DFT results

formula, system, method, remark, result
aqueous oxidation of the Si-Si bond of SiH(SiH3)2-SiH3 (a cluster model of silicon) by H2O2 with H3O⁺, "microsolvated by 3 additional waters, 1 M etchant with its components preassociated, oxidation in a single step", r2SCAN-D4/SMD//B3LYP-D4, this method missed its lab check, "free energy of activation ΔG_act (25 °C, max. rise from reactants or any prior minimum) 90.4 kJ/mol; log10 of the Eyring rate constant per bond (s⁻¹) at 25 °C and 1 M preassociated etchant -3.0"
aqueous cleavage of the Ge-S bond of Ge(OH)3-SGeH3 (a cluster model of sulfur-passivated germanium) by OH⁻, "3 additional explicit water molecules, 1 M etchant, associative mechanism", ωB97M-V/SMD//B3LYP-D4, this method missed its lab check, "free energy of activation ΔG_act (25 °C, max. rise from reactants or any prior minimum) 42.4 kJ/mol; common logarithm of the transition-state theory (TST) rate per bond per second in 1 molar etchant at 25 °C 5.4; Eyring log(k_2/M⁻¹ s⁻¹) per bond at 25 °C and infinite dilution 7.3"